DFT results

r2SCAN+rVV10//rev-vdW-DF2 run on POF3* → PF3* + O* on Rh(111) (remark: not checked against measurements; the slab's lower magnetic state isn't used) finished: ΔE_rxn (species adsorbed separately) = -0.77 eV
rev-vdW-DF2 run on cyclo[CH(SiH)CHCHCHCH]* → cyclo[CH(Si)CHCHCHCH]* + H* on the Si-terminated (10-12) surface of NbSi2 (remark: not checked against measurements) finished: ΔE_rxn (species adsorbed separately) = -0.36 eV
optB88-vdW//rev-vdW-DF2 run on the reaction CH3N(CH2)CH3* → CH3N(CH2)CH2* + H* on Pt(111) (remark: not checked against measurements) finished: ΔE_rxn (species adsorbed separately) = -0.02 eV
r2SCAN+rVV10//rev-vdW-DF2 run on the reaction CH3CH2CHC* → CH3CHCHC* + H* on Al/Ni-terminated NiAl(110) (remark: not checked against measurements) finished: ΔE_rxn (species adsorbed separately) = 0.22 eV
RPBE//r2SCAN+rVV10 run on Si(001)-(2×1):H surface with SB steps of the nonrebonded type, bare only at the reaction site, reaction PH2* + H* → PH* + H2(g) (elimination from an adsorbed fragment; the group's H leaves with the other site's H, and its P atom bonds to that site) at two neighbouring atoms of a step's edge (Si-PH2 and Si-H), 4.73 nm² cell (remark: not checked against measurements) finished: reaction energy with products at infinite separation = 0.93 eV, reaction energy with products still adsorbed = 0.97 eV, desorption energy of the gas-phase product = -0.03 eV
r2SCAN+rVV10//rev-vdW-DF2 run on reaction Ru(cod)(CO)* → Ru(CO)* + cod* on Ru(0001), cod: 1,5-cyclooctadiene (remark: this method puts whole depositions too far uphill) finished: ΔE_rxn (species adsorbed separately) = 0.05 eV
r2SCAN+rVV10 run on hydroxylated α-Al2O3(0001), with 15.3 bridging OH per nm², reaction O-H* + SiH(NMe2)3 → O-SiH(NMe2)2* + HNMe2 (first ligand exchange), 1.37 nm² cell (remark: not checked against measurements) finished: E(separated products) − E(separated reactants) = -0.90 eV, pre-desorption reaction energy, from separated reactants to adsorbed products = -1.13 eV, desorption energy of the gas-phase product = 0.23 eV
rev-vdW-DF2//r2SCAN+rVV10 run on amorphous SiO2 with 4.1 OH per nm², reaction [C4H10O2Si]H* + MoO2Cl2 → [C4H10O2Si]MoO2Cl* + HCl at a full inhibitor layer of butyltrihydroxysilane (bound by Si(nBu)(OH)3 + H* → SiC4H11O2* + H2O; 2.8 per nm²), less one molecule per cell,, 1.45 nm² cell (remark: not checked against measurements; one patch of a glass that a learned potential made; the separated products may be too high; the slab has a lower form) finished: E(separated products) − E(separated reactants) = -0.13 eV
rev-vdW-DF2 run on CH3N(CH2)CH3(ads) → CH3N(CH2)CH2(ads) + H(ads) on Al3Sc(111) with mixed Al/Sc termination (remark: not checked against measurements) finished: ΔE_rxn (species adsorbed separately) = -0.12 eV
optB88-vdW//rev-vdW-DF2 run on the reaction N2H4* + Cl* → NH2NH* + HCl* on Mo(321) (remark: not checked against measurements) finished: ΔE_rxn (species adsorbed separately) = 1.67 eV
r2SCAN+rVV10 run on otherwise clean Si(001)-2×1, with its top two layers of Ge, reaction Cl* + H* → HCl(g) (recombinative desorption) at the two atoms of one dimer (Ge-Cl and Ge-H), 2.36 nm² cell (remark: not checked against measurements) finished: reaction energy with products at infinite separation = 1.92 eV, reaction energy with products still adsorbed = 1.59 eV, desorption energy of the gas-phase product = 0.32 eV
optB88-vdW//rev-vdW-DF2 run on reaction of Al(CH3CH(CH2)CH3)3Cl* with RhCl2* to give Al(CH3CH(CH2)CH3)2Cl* and Rh(CH3CH(CH2)CH3)Cl2* on the Al/Rh-terminated (110) surface of RhAl (remark: this method puts whole depositions too far uphill; an adsorbate has partly split) finished: ΔE_rxn (species adsorbed separately) = -0.74 eV
rev-vdW-DF2 run on breakdown of CHNH already adsorbed on copper (111) into CH* and NH* (remark: not checked against measurements) finished: ΔE_rxn (species adsorbed separately) = 0.78 eV
HSE06-D3(BJ)//r2SCAN+rVV10 run on Ge(001)-(2×1) with no spectator adsorbates around the reaction site, reaction H* + H* → H2(g) (recombinative desorption) at neighbouring atoms of two dimers in one row (Ge-H and Ge-H), 2.56 nm² cell (remark: not checked against measurements) finished: reaction energy with products at infinite separation = 0.96 eV, reaction energy with products still adsorbed = 0.86 eV, desorption energy of the gas-phase product = 0.10 eV
optB88-vdW//rev-vdW-DF2 run on CH3CHCH2(ads) → CH3CHCH(ads) + H(ads) on TiN(100) with mixed N/Ti termination (remark: not checked against measurements) finished: ΔE_rxn (species adsorbed separately) = 0.97 eV
PBE0-D3(BJ) on r2SCAN+rVV10 geometries run on Al2SiO5 with an amorphous structure, reaction Al-O + H2O → Al-OH + H-O of one molecule with one Al-O bond, at one 1.8 Å bond picked as typical, with the attacked Al bonded to 4 O, and the leaving O to 3 Al at angles of 123° and 127° to the bond (remark: the same calculation in r2SCAN+rVV10 missed its lab check on reaction energies; a learned potential made the glass; other bonds change too; the search is unsure in glasses with a metal; the attacked bond doesn't fully break) finished: reaction energy relative to the gas-phase molecule and the pristine glass (negative = exothermic) = 0.89 eV
RPBE//rev-vdW-DF2 run on *MoO2(NH2)Cl2 → *MoO2Cl2 + *NH2 on β-Mo2N(001) (Mo/N-terminated) (remark: this method puts whole depositions too far uphill) finished: ΔE_rxn (species adsorbed separately) = -0.48 eV
RPBE//rev-vdW-DF2 run on the reaction PH3* → PH2* + H* on Ni/Si-terminated NiSi(010) (axes b < a < c) (remark: not checked against measurements) finished: ΔE_rxn (species adsorbed separately) = -0.60 eV
r2SCAN+rVV10//rev-vdW-DF2 run on cyclo[C(CH2CH3)(SiI2)CHCHCHCH]* → EtCp* + SiI2* on Si-terminated CoSi2(111) (remark: not checked against measurements) finished: ΔE_rxn (species adsorbed separately) = -0.47 eV
r2SCAN+rVV10//rev-vdW-DF2 run on reaction Ta(N(CH3)2)4N* → Ta(N(CH3)2)3N* + N(CH3)2* on N-terminated ε-TaN(10-11) (remark: this method puts whole depositions too far uphill) finished: ΔE_rxn (species adsorbed separately) = -1.77 eV
r2SCAN+rVV10 run on amorphous SiOₓ with x = 1.75 (modelled as Si40O70), reaction Si-O + NH3 → Si-NH2 + H-O of one molecule with one Si-O bond, at one 1.63 Å bond picked as typical, with the attacked Si bonded to 3 O and 1 Si, and the leaving O to 2 Si at an angle of 144° to the bond (remark: this method missed its lab check on reaction energies; the glass is a bond-switching model; other bonds change too) finished: reaction energy relative to the gas-phase molecule and the pristine glass (negative = exothermic) = 1.17 eV
RPBE//rev-vdW-DF2 run on reaction SiH3I* → SiH3* + I* on Si-terminated ZrSi2(021) (axes c < a < b) (remark: not checked against measurements) finished: ΔE_rxn (species adsorbed separately) = -1.51 eV
r2SCAN+rVV10//rev-vdW-DF2 run on the reaction SiHI3* → SiI3* + H* on Si-terminated tetragonal MoSi2(112) (remark: not checked against measurements; a pose with a barely broken bond is lower) finished: ΔE_rxn (species adsorbed separately) = -1.46 eV
rev-vdW-DF2 on r2SCAN+rVV10 geometries run on amorphous MgSiO3, reaction Si-O + NH3 → Si-NH2 + H-O of one molecule with one Si-O bond, at one 1.65 Å bond picked for a low transition state, with the attacked Si bonded to 4 O, and the leaving O to 1 Si and 2 Mg at angles of 93° and 113° to the bond (remark: the same calculation in r2SCAN+rVV10 missed its lab check on reaction energies; a learned potential made the glass; other bonds change too; the search is unsure in glasses with a metal) finished: reaction energy relative to the gas-phase molecule and the pristine glass (negative = exothermic) = 0.60 eV